Calculated properties

Sc3Mg3IrGe2 (P-62m) by DFT (r2SCAN) -> states at the Fermi level 0.48 per eV per atom
HfZr2TiN (P4/mmm) by DFT (r2SCAN) -> states at the Fermi level 1.02 per eV per atom
V3Ru (Fm-3m) by DFT (r2SCAN) -> states at the Fermi level 0.51 per eV per atom
Lu2Pt (Pnma) by DFT (r2SCAN) -> states at the Fermi level 0.80 per eV per atom
MgZr5 (P4/mmm) by DFT (r2SCAN) -> states at the Fermi level 1.18 per eV per atom
WRuB4 (P-6m2) by DFT (r2SCAN) -> states at the Fermi level 0.33 per eV per atom
TmZn3 (Pnma) by DFT (r2SCAN) -> states at the Fermi level 0.39 per eV per atom
MgPt4P6 (C2/c) by DFT (r2SCAN) -> states at the Fermi level 0.082 per eV per atom
Ag3SnSe2S2 (C2) by r2SCAN+rVV10 -> states at the Fermi level 0.70 per eV per atom
Rb3CuMn2Br9 (P-3m1) by r2SCAN+U+rVV10 -> states at the Fermi level 0.14 per eV per atom
YScAgAu (P4mm) by DFT (r2SCAN) -> states at the Fermi level 0.62 per eV per atom
Sc3CrPd12 (P4/mmm) by DFT (r2SCAN) -> states at the Fermi level 0.71 per eV per atom
SrMgRu2Ge2 (P4mm) by DFT (r2SCAN) -> states at the Fermi level 0.36 per eV per atom
Ca3Au4Si2 (C2/m) by DFT (r2SCAN) -> states at the Fermi level 0.41 per eV per atom
Re4Si7 (Cm) by DFT (r2SCAN) -> states at the Fermi level 0.017 per eV per atom
CaZrPt2As2 (P6_3/mmc) by DFT (r2SCAN) -> states at the Fermi level 0.38 per eV per atom
ordered BaCuSb0.5As0.5 (P-6m2) by r2SCAN+rVV10 -> states at the Fermi level 0.11 per eV per atom
VB3 (Amm2) by DFT (r2SCAN) -> states at the Fermi level 0.30 per eV per atom
NbPd2Zn3 (P4/mmm) by DFT (r2SCAN) -> states at the Fermi level 0.28 per eV per atom
W3Mn (Pm-3n) by DFT (r2SCAN) -> states at the Fermi level 0.69 per eV per atom
La6AuZn2 (Fmmm) by DFT (r2SCAN) -> states at the Fermi level 0.83 per eV per atom
NiPt3 (C2/m) by DFT (r2SCAN) -> states at the Fermi level 0.86 per eV per atom
CoPt2Zn (Pmmm) by DFT (r2SCAN) -> states at the Fermi level 0.36 per eV per atom
Sc2S (P6_3/mmc) by DFT (r2SCAN) -> states at the Fermi level 0.67 per eV per atom